DFT results

| Compound | Space group | Case | Functional | Remark | Ionization energy [eV] |
|---|---|---|---|---|---|
| PdGeS₃ | - | Fe atom occupying a Pd lattice site in a sheet, 1/4 substitution | HSE03 | doubtful | 5.68 |
| BaTeO4 | P21/c | (001) surface, 20.3 Å film | MGGAC | - | 5.75 |
| ordered Ga₀.₄Al₀.₆As(010) slab | #8 | slab thickness = 4.0 Å | PBEsol | - | 5.49 |
| Na2CrO4 | I-42m | (100) surface, 13.8 Å film | PBEsol | - | 6.64 |
| HfSnSSe₃ | #6 | sheet, 3-layer-thick film | r2SCAN+rVV10 | - | 6.24 |
| KLi₂As(010) slab | #59 | slab thickness = 9.9 Å | LDA | - | 3.15 |
| HfZrS₂Te₂ | - | neutral Te-site vacancy in a sheet, cell size N_atoms = 36 | HSE06 | doubtful | 4.89 |
| MgZn₂S₃(100) slab | #119 | slab thickness = 7.7 Å | AM05 | - | 6.19 |
| BaAs₂Te₂Se₆(110) slab | #2 | slab thickness = 13.0 Å | HSE06 | - | 5.26 |
| In₅GaAs₂Sb₄(100) slab | #5 | slab thickness = 6.7 Å | LDA | - | 4.85 |
| BiF₂Cl | - | (001) film, approximately 14 Å thick, indexed in the ordered unit cell, with Br on the outermost F sites | LDA | - | 7.57 |
| Co₂Ge₃O₈(100) slab | #12 | slab thickness = 9.5 Å | HISS | - | 6.80 |
| Na₂ThP₂(101̄1) slab | #164 | slab thickness = 10.1 Å | HSE06 | - | 3.83 |
| ScIrO4 | P21/c | (001) surface, 7.0 Å film | HISS | - | 7.05 |
| ordered GaSe₀.₅S₀.₅ | #160 | sheet, 3-layer-thick film | r2SCAN+D3(BJ) | doubtful | 5.43 |
| As₂SSe₂ | #166 | sheet, thickness 1 layer | LDA | - | 5.47 |
| Rb₂TeCl₂Br₄(101) slab | #87 | slab thickness = 6.1 Å | rev-vdW-DF2 | - | 6.39 |
| Cs₂UO₄(100) slab | #139 | slab thickness = 10.9 Å | HSE06 | - | 4.15 |
| Na2ThF6 | P-31m | (11-20) surface, 11.3 Å film | HSE12+SOC | - | 9.83 |
| In₄GaAs₄Sb(010) slab | #8 | slab thickness = 6.5 Å | HSE06 | - | 5.23 |
| CeTi₂O₆(112̄0) slab | #162 | slab thickness = 5.1 Å | r²SCAN | - | 7.16 |
| CsLiPbSe₂ | - | (001) film, approximately 10 Å thick, indexed in the ordered unit cell, with Rb on the outermost Cs sites | r²SCAN | - | 4.21 |
| HgPb2Br4 | C2/m | (110) surface, 8.4 Å film | r²SCAN | - | 6.23 |
| YCuOSe | P4/nmm | (100) surface, 3.8 Å film | PBEsol | - | 4.09 |